[r²SCAN] Zr4SnC2Sb(11-20) slab (space group P-6m2), 8.4 Å thick layer: average nearest-neighbor distance = 2.415 Å, vertical distance between the film's topmost and bottommost nuclei = 7.734 Å, shortest interatomic distance d_min = 2.174 Å
[GGA-PBEsol] TiNbMnRu, (110) film, about 9 Å thick, with Ni for the outermost Mn: average nearest-neighbor distance = 2.544 Å, separation of the outermost nuclei along the surface normal = 6.559 Å, substituent–host NN distance in the slab = 2.468 Å
[GGA-PBEsol] Fe3Ga2(10-11) slab (space group R-3m), 6.7 Å thick layer: average nearest-neighbor distance = 2.430 Å, vertical distance between the film's topmost and bottommost nuclei = 5.933 Å, shortest interatomic distance d_min = 2.387 Å
[r²SCAN] V3Cu(010) slab (space group Cmmm), 7.8 Å thick layer: average nearest-neighbor distance = 2.424 Å, vertical distance between the film's topmost and bottommost nuclei = 5.843 Å, shortest interatomic distance d_min = 2.404 Å
[r²SCAN] Sc3CoIn3Ge2(10-10) slab (space group P-62m), 18.2 Å thick layer: average nearest-neighbor distance = 2.706 Å, vertical distance between the film's topmost and bottommost nuclei = 16.61 Å, shortest interatomic distance d_min = 2.598 Å
[r²SCAN] Hf4CuP(101) slab (space group P4/mcc), 8.1 Å thick layer: average nearest-neighbor distance = 2.638 Å, vertical distance between the film's topmost and bottommost nuclei = 6.520 Å, shortest interatomic distance d_min = 2.540 Å
[GGA-PBEsol] Fe3AlGe(10-11) slab (space group R-3m), 8.4 Å thick layer: average nearest-neighbor distance = 2.395 Å, vertical distance between the film's topmost and bottommost nuclei = 7.444 Å, shortest interatomic distance d_min = 2.341 Å
[r²SCAN] TiNb(110) slab (space group P4/nmm), 6.9 Å thick layer: average nearest-neighbor distance = 2.693 Å, vertical distance between the film's topmost and bottommost nuclei = 4.551 Å, shortest interatomic distance d_min = 2.653 Å
[GGA-PBEsol] VAu(100) slab (space group P21/m), 10.9 Å thick layer: average nearest-neighbor distance = 2.543 Å, vertical distance between the film's topmost and bottommost nuclei = 10.24 Å, shortest interatomic distance d_min = 2.336 Å
[r²SCAN] NiCu2Al(11-20) slab (space group R3m), 5.2 Å thick layer: average nearest-neighbor distance = 2.388 Å, vertical distance between the film's topmost and bottommost nuclei = 4.224 Å, shortest interatomic distance d_min = 2.306 Å
[HSE] MgGaNO(100) slab (space group Pca21), 5.6 Å thick layer: average nearest-neighbor distance = 1.850 Å, vertical distance between the film's topmost and bottommost nuclei = 3.849 Å, shortest interatomic distance d_min = 1.793 Å
[HSE] RbSrCl2Br (space group P4/mbm), (100) surface, 11.4 Å film: average nearest-neighbor distance = 2.983 Å, vertical distance between the film's topmost and bottommost nuclei = 10.39 Å, shortest interatomic distance d_min = 2.748 Å